Simulation summary

formula; space group; functional; remark; highest-frequency Γ mode without LO–TO splitting [1/cm]
RbZnP; P-6m2; DFT-PBEsol; without LO-TO splitting; 320
tetragonal MgCu2Zn4; #139; DFT-PBEsol; without LO-TO splitting; 273
tetragonal Y4CSn2; #139; DFT-PBEsol; without LO-TO splitting; 484
InGeBr3; R-3; MACE-MPA-0 (machine-learned potential); "doubtful: it relaxed to a cell whose proportions differ from the given one's by over 8%; without LO-TO splitting"; 205
orthorhombic MoIrAl; #74; DFT-PBEsol; without LO-TO splitting; 378
orthorhombic MnFe2Co2; #69; DFT-PBEsol; without LO-TO splitting; 310
half-Heusler TiRhSb; -; PET-MAD-S 1.6 (machine-learned potential); without LO-TO splitting; 231
monoclinic CsNaZnS2; #15; DFT-PBEsol; without LO-TO splitting; 322
IrZn8; I4/mmm; DFT-PBEsol; without LO-TO splitting; 197
rhombohedral TaCoNiSi3; #160; DFT-PBEsol; without LO-TO splitting; 376
cubic MnRuCoSn; #216; MACE-MPA-0 (machine-learned potential); without LO-TO splitting; 209
rhombohedral Pt2NiAg; #166; PET-OMat-S (machine-learned potential); without LO-TO splitting; 238
orthorhombic Ba3Sr2Ca; #65; DFT-PBEsol; without LO-TO splitting; 117
rhombohedral Nb2CSb; #166; DFT-PBEsol; without LO-TO splitting; 651
tetragonal NaCdPS4; #82; DFT-PBEsol; without LO-TO splitting; 539
trigonal KMgSbCl6; #149; DFT-PBEsol; without LO-TO splitting; 292
Y3RhGa3Sn2; P-62m; DFT-PBEsol; without LO-TO splitting; 202
orthorhombic Hf2ZrPd4Si4; #71; DFT-PBEsol; without LO-TO splitting; 418
tetragonal Fe4Rh5Cu; #123; PET-OMat-S (machine-learned potential); without LO-TO splitting; 242
tetragonal Hf2Sn; #140; PET-OMAD-S (machine-learned potential); without LO-TO splitting; 251
tetragonal MgSc3In2; #123; MACE-MPA-0 (machine-learned potential); without LO-TO splitting; 258
Rb2MgZn2Se4; C2/m; PET-OMat-S (machine-learned potential); without LO-TO splitting; 264
hexagonal AuRhO2; #194; MACE-MPA-0 (machine-learned potential); without LO-TO splitting; 522
tetragonal Nb6MoCr; #139; SevenNet-0 (machine-learned potential); without LO-TO splitting; 182
rhombohedral Sc4RuCu2Ga; #166; DFT-PBEsol; without LO-TO splitting; 254
CdSb2; P-3m1; PET-MAD-S 1.6 (machine-learned potential); without LO-TO splitting; 144
Ca4Zn2Al; R-3m; PET-MAD-S 1.6 (machine-learned potential); without LO-TO splitting; 223
orthorhombic In2Ga3P4As; #44; DFT-PBEsol; without LO-TO splitting; 357
tetragonal TaGeSb; #129; DFT-PBEsol; without LO-TO splitting; 237
rhombohedral CoCuAl5; #160; EAM (force field); "doubtful: it relaxed to a cell whose proportions differ from the given one's by over 8%; without LO-TO splitting"; 302
tetragonal ordered Hf0.5Ti0.5N; #141; DFT (LDA); without LO-TO splitting; 584
rhombohedral FeCo4; #166; MEAM (force field); without LO-TO splitting; 304